formula & space group & theory & result \\
\hline
Mo$_2$WSe$_4$S$_2$ & P3m1 & r²SCAN+rVV10 shifted to the HSE06 gap & refractive index at 589 nm (across c) 4.87; refractive index at 589 nm (along c) 3.21 \\
Rb3RhO3 & Cmcm & r²SCAN shifted to the HSE06 gap & refractive index at 589 nm (along a) 1.97; refractive index at 589 nm (along b) 1.92; refractive index at 589 nm (along c) 1.78 \\
FeCuCa$_2$O$_3$S & P4/nmm & r²SCAN shifted to the HSE06 gap & refractive index at 589 nm (across c) 2.44; refractive index at 589 nm (along c) 2.31 \\
ordered FeAs$_{1.5}$P$_{0.5}$ & Pm & r²SCAN shifted to the HSE06 gap & refractive index at 589 nm (along b) 4.49; refractive index at 589 nm (at 3° from a) 4.74; refractive index at 589 nm (nearly perpendicular to the ab plane) 5.33 \\
Pa$_2$SrBa$_3$O$_9$ & C2 & r²SCAN shifted to the HSE06 gap with spin–orbit coupling & refractive index at 589 nm (at 25° from c) 1.94; refractive index at 589 nm (at 25° from a) 1.95; refractive index at 589 nm (along b) 1.96 \\
SnPb$_2$CaCl$_8$ & P2/m & r²SCAN+rVV10 shifted to the HSE06 gap & refractive index at 589 nm (at 24° from c) 2.03; refractive index at 589 nm (at 24° from a) 2.05; refractive index at 589 nm (along b) 2.07 \\
SnScCuSe$_3$ & P2$_1$/m & r²SCAN shifted to the HSE06 gap & refractive index at 589 nm (at 7° from a) 3.65; refractive index at 589 nm (along b) 4.10; refractive index at 589 nm (nearly perpendicular to the ab plane) 4.37 \\
NaAlC$_2$N$_4$ & Pbcn & r²SCAN shifted to the HSE06 gap & refractive index at 589 nm (along a) 2.33; refractive index at 589 nm (along b) 1.70; refractive index at 589 nm (along c) 1.66 \\
Cr$_2$ScYO$_6$ & R3 & r²SCAN+U shifted to the HSE06 gap & refractive index at 589 nm (across c) 2.16; refractive index at 589 nm (along c) 2.11 \\
BiZnO2I & P21/m & r²SCAN shifted to the HSE06 gap with spin–orbit coupling & refractive index at 589 nm (along b) 2.35; refractive index at 589 nm (nearly perpendicular to the ab plane) 2.39; refractive index at 589 nm (at 7° from a) 2.51 \\
melilite-type ZnPb$_2$Si$_2$O$_7$ & - & r²SCAN shifted to the HSE06 gap & refractive index at 589 nm (across c) 1.95; refractive index at 589 nm (along c) 1.98 \\
LaAs2 & Cc & r²SCAN shifted to the HSE06 gap & refractive index at 589 nm (along b) 4.65; refractive index at 589 nm (nearly perpendicular to the bc plane) 5.02; refractive index at 589 nm (at 5° from c) 5.17 \\
C$_{15}$H$_{10}$BrFO$_3$S & P$\bar{1}$ & r²SCAN+rVV10 shifted to the HSE06 gap & refractive index at 589 nm (nearly perpendicular to the bc plane) 1.73; refractive index at 589 nm (at 22° from b) 1.83; refractive index at 589 nm (at 8° from c) 2.06 \\
MnCaGe$_2$O$_6$ & C2/c & r²SCAN+U shifted to the HSE06 gap & refractive index at 589 nm (at 21° from c) 1.82; refractive index at 589 nm (along b) 1.85; refractive index at 589 nm (at 35° from a) 1.88 \\
SnPb$_2$F$_8$ & C2/m & r²SCAN shifted to the HSE06 gap & refractive index at 589 nm (along b) 1.64; refractive index at 589 nm (perpendicular to the ab plane) 1.67; refractive index at 589 nm (along a) 1.67 \\
NaMnC$_3$N$_3$ & R$\bar{3}$ & r²SCAN shifted to the HSE06 gap & refractive index at 589 nm (across c) 2.20; refractive index at 589 nm (along c) 2.44 \\